DFT results

HSE06 on r2SCAN geometries run on amorphous InGaZnO4 (cooled at 270 K/ps), Zn atom (bonded to 4 O; 3.58 Å from the defect) at an O vacancy (charge +2; the missing O was bonded to 1 In, 1 Ga and 1 Zn; nearest metals Zn at 1.7 Å, In at 2.1 Å, Ga at 2.9 Å, Zn at 3.2 Å and Zn at 3.5 Å) (remark: such values missed their lab check; a learned potential made the glass; includes a lasting rearrangement of the glass) finished: zinc-67 quadrupolar coupling C_Q = -19.7 MHz